First-principles data

antiperovskite Co3MgC in #221 | HSEsol | density of states within about 0.2 eV of the Fermi energy 0.635 states/eV per atom | spin polarisation near the Fermi level -58.82 % | maximum spin magnetic moment on a single atom 1.603 Bohr magnetons
CaYC4 in #65, +3% uniaxial deformation along [001] | LDA | density of states within about 0.2 eV of the Fermi energy 0.162 states/eV per atom
Sc2YN3 in #164 | GGA-PBEsol | density of states within about 0.2 eV of the Fermi energy 0.029 states/eV per atom | arithmetic mean of the Voigt and Reuss shear moduli 146.2 GPa | aggregate Young's modulus Y (VRH) 350.9 GPa | C11 385.6 GPa | C12 99.75 GPa | C13 96.32 GPa
HfTa3Si2 in #42 | LDA | density of states within about 0.2 eV of the Fermi energy 0.581 states/eV per atom
Ba2NaIn in #225 | LDA | density of states within about 0.2 eV of the Fermi energy 0.955 states/eV per atom | mean Fermi velocity ⟨v_F⟩ 2.905 10⁵ m/s
K3O4Br in #139 | r²SCAN | density of states within about 0.2 eV of the Fermi energy 1.597 states/eV per atom
MoSi2-type Ti2Pd in #139 | r²SCAN | density of states within about 0.2 eV of the Fermi energy 0.588 states/eV per atom | mean Fermi velocity ⟨v_F⟩ 4.475 10⁵ m/s | arithmetic mean of the Voigt and Reuss shear moduli 67.46 GPa | aggregate Young's modulus Y (VRH) 176.4 GPa | C11 243.8 GPa | C12 99.66 GPa
MgTiPdIn in #99 | LDA | density of states within about 0.2 eV of the Fermi energy 0.875 states/eV per atom
Os6AlSi in #123, keeping the Ni6AlSi lattice | r²SCAN | density of states within about 0.2 eV of the Fermi energy 1.030 states/eV per atom
IrRh in #123 | HISS | density of states within about 0.2 eV of the Fermi energy 0.736 states/eV per atom | mean Fermi velocity ⟨v_F⟩ 7.633 10⁵ m/s
In4SSe in C2/m, +2% biaxial strain in the (001) plane, other dimensions held | r²SCAN | density of states within about 0.2 eV of the Fermi energy 0.262 states/eV per atom | E_strained − E_unstrained 4.186 meV per atom | average in-plane stress (tensile positive) 1.138 GPa
Ti3AgGa2 in #123 | rev-vdW-DF2 | density of states within about 0.2 eV of the Fermi energy 0.930 states/eV per atom
Ga3NAs2 in #156 | LDA | density of states within about 0.2 eV of the Fermi energy 0.095 states/eV per atom
Ag2RuBr6 in #225, keeping the K2RuBr6 lattice | LDA | density of states within about 0.2 eV of the Fermi energy 0.554 states/eV per atom | spin polarisation near the Fermi level -67.78 % | maximum spin magnetic moment on a single atom 1.225 Bohr magnetons
WTa2S5Te in #8 | rVV10 | density of states within about 0.2 eV of the Fermi energy 0.471 states/eV per atom
In2CO in #166 | AM05 | density of states within about 0.2 eV of the Fermi energy 0.122 states/eV per atom